Q: What does r²SCAN give for Hf$_4$CuN$_2$ [P6$_3$/mmc, #194]?
A: The density is 12.63 g/cm³, the energy above competing phases is 122 meV/atom, the cohesive energy is 6.67 eV/atom and the states at Fermi level is 0.53 per eV per atom.

Q: What does r²SCAN give for Sc3Mg4Al [Immm]?
A: The shear modulus is 33 GPa and the Young's modulus is 82 GPa.

Task: estimate the r2SCAN+rVV10 result for LiGeSbTe3 [Cm].
Answer: net moment 0.00 μB/atom

Task: estimate the r²SCAN result for LaRu4Ge6 [I-42m].
Answer: net moment 0.00 μB/atom

As measured, Ca2Ge7O16 (P-4b2) has an optical gap of 5.5 eV (powder, diffuse reflectance).
Task: estimate the GW (G0W0 from r2SCAN) result for Ca2Ge7O16 [P-4b2] (start: r²SCAN).
Answer: calculated band gap 5.99 eV

Task: estimate the r²SCAN result for Zr$_4$Cu$_3$As$_8$ [P-42m, #111] (slab: large).
Answer: adsorption energy of O by r2SCAN -1.001 eV, adsorption energy of OOH by r2SCAN 1.80 eV and adsorption energy of O less that of OOH by r2SCAN -2.80 eV

Q: What does r²SCAN give for Sc6SiSe5 [C2/m]?
A: The volume is 20.5 Å³/atom.

Task: estimate the DD-r2SCANH with spin-orbit coupling result for Cu$_2$GaGePS$_3$ [Cm, #8].
Answer: calculated band gap 1.38 eV